Calculated properties

crystal & symmetry & system & method & remark & result \\
\hline
exchange reaction MoF$_5$(g) + SiH(CH$_3$)$_3$(g) → MoHF$_4$(g) + SiF(CH$_3$)$_3$(g) & - & - & ωB97X-D3(BJ) & - & Mo-F distance (reacting bond in the first reactant) 1.81 Å; Mo-F Mayer bond order (reacting bond in the first reactant) 0.96; Hirshfeld charge on the Mo in the first reactant 1.08 e; Si-H distance (reacting bond in the second reactant) 1.49 Å; Si-H Mayer bond order (reacting bond in the second reactant) 0.94; Hirshfeld charge on the Si in the second reactant 0.36 e \\
N-doped InSb (F-43m, 2.3×10²⁰ cm⁻³, 1.56% of Sb sites substituted) & - & without spin-orbit coupling, r2SCAN+rVV10 cell size and shape kept as before doping, periodically spaced neutral dopants & TASK on r2SCAN geometries & not checked against measurements & number of free carriers per dopant in the host's bands 0.00 \\
interstitial H in the GeO$_2$/Ge(001) interface region & - & on the a-GeO$_2$ side, 0.3 Å from interface 2, bonds: 1 O at charge +1, 1 Ge at charge -1 & HISS & one site in one model; shallow levels aren't counted & stable charge across the gap of Ge 1 e \\
As vacancy near the heterointerface of In$_{0.5}$Ga$_{0.5}$As grown pseudomorphically on InP(001) & - & in the In$_{0.5}$Ga$_{0.5}$As, 3.7 Å away from interface 1, site bonded to 2 gallium and 2 indium atoms & HSE & one site in one model; the defect moves or rebonds away from this site; not converged with the cell's size; this method missed its lab check & effective correlation energy U (charge -2) -0.24 eV \\
zircon-type HfSiO$_4$ & - & W$_{Hf}$ & HSE & - & emission width at 300 K (hole capture at charge 0) 0.80 eV \\
Si(100)-(2×1) with 0.5 ML OH and 0.5 ML H, one of each on every dimer, OH on the same side of every dimer in the row & - & one impact of a neutral 25 eV Ar atom, incidence along the normal, b = 0.97 Å to H at height 2.0 Å above the top and b = 0.73 Å to O at height 1.5 Å above the top, aimed 0.1 Å from the highest Si atom, slab at 0 K & r2SCAN molecular dynamics & the total energy wasn't well conserved; one trajectory, not a mean & kinetic energy of the atoms that stay (at the run's end, after 403 fs) 5.50 eV; gain in potential energy (at the run's end, after 403 fs) 11.34 eV; energy carried off by the damping that stands for the surrounding solid (at the run's end, after 403 fs) 7.94 eV \\
zinc-blende CdTe & F-43m & vacancy of Te, charge 0, atom: Te with 4 Cd at 2.81 to 2.99 Å, 4.5 Å from the defect & HSE06 ΔSCF on r2SCAN geometries & such values missed their lab check, which had only other elements & core-level Te 3d binding-energy shift (relative to the perfect crystal) -0.24 eV \\
initially clean HfN(100) after adsorption of 7.4 F atoms per nm² & - & reaction HF(g) → F(surface) + 1/2 H2(g), in-plane supercell area: 0.81 nm2 & rev-vdW-DF2//r2SCAN+rVV10 & not checked against measurements; r2SCAN+rVV10's magnetism here may be an artefact & mean reaction energy (from zero up to this coverage) -2.24 eV \\
an adlayer of iPr-dad on Al-terminated NiAl(100) & - & 1.49 nm² cell, iPr-dad: 1,4-diisopropyl-1,4-diazabutadiene & RPBE//rev-vdW-DF2 & not checked against measurements; a forced packing, past saturation & mean adsorption energy per adsorbate (negative if bound) (2.7 per nm²) 0.15 eV \\
Ce-substituted Pbca ZrO$_2$ (antipolar orthorhombic), Ce/(all cations) = 6.25% & - & lattice-matched to the polar phase's (001) plane under +3% biaxial strain, own minimum-energy orientation, cation disorder from a single Zr$_{30}$Ce$_2$O$_{64}$ SQS & r2SCAN+rVV10 & - & effective coordination number of Ce 6.7; mean bond length of Ce 2.287 Å; effective coordination number of Zr 6.8; mean bond length of Zr 2.172 Å; effective coordination number of O 3.4; mean bond length of O 2.175 Å \\
perovskite SrZrO3 with 4 Hf for Zr in 8 formula units & - & one quasi-random cell, stress-free, space group P-1, pseudocubic axes a ≤ b ≤ c, single domain at 0 K and fixed strain & GGA-PBEsol & the same calculation in r2SCAN+rVV10 missed its lab check & mean static permittivity 33.8; static permittivity along a 35.2; static permittivity along b 32.8; static permittivity along c 33.3 \\
amorphous InGaZnO$_4$ surface with 6.9 OH groups per nm² & - & band of the O-H stretch of hydrogen-bonded OH bonded to Ga and In (one mode per cell) at the reacting site before the step O-H* + O-SiH2(NHtBu)* → (O)2SiH2* + tBuNH2 (earlier: SiH2(NHtBu)2 binds at O-H and loses NHtBu as tBuNH2), slab model with a cell area of 1.2 nm² & rev-vdW-DF2 & not checked against measurements; one small patch, and a learned potential made the glass & infrared intensity (per cell, field normal to the surface) 170 km/mol \\
gas-phase Al(N(CH$_3$)$_2$)3 + F -> Al(CH$_3$NCH$_2$)(N(CH$_3$)$_2$)2 + HF & - & - & r2SCAN-D4//ωB97X-D3(BJ) & - & reaction enthalpy at 298 K -194.7 kJ/mol \\
IrSi & #62 & S bound to the Si vacancy & RPBE on rescaled r2SCAN geometries & not checked against measurements & log10 of the vacancies per host atom needed to trap half of the S (100 °C) -56.6; log10 of the vacancies per host atom needed to trap half of the S (400 °C) -31.8; log10 of the vacancies per host atom needed to trap half of the S (800 °C) -20.3 \\
wurtzite InN & P63mc & Br on N's site & DD-RSH-CAM + a hydrogenic model with r2SCAN's band mass & an unsure finite-size correction; this method missed its lab check & transition level above valence band (+2/+1) 0.66 eV; transition level below conduction band (+2/+1) 0.02 eV; transition level above valence band (+1/0) 0.68 eV; transition level below conduction band (+1/0) 0.00 eV \\
α-quartz SiO$_2$ & #154 & (Ga$_{Si}$–Mg$_{Si}$) defect complex, charge 0, spin 1/2, about C1 symmetry, nucleus: Si with 4 O at 1.58 to 1.72 Å, 2.42 Å from the atom with the most spin & PBEsol on HSE06 geometries & the isotropic part lacks core polarization & isotropic ²⁹Si hyperfine coupling a 12.9 MHz; axial ²⁹Si hyperfine coupling b (A∥ = a + 2b) -0.62 MHz \\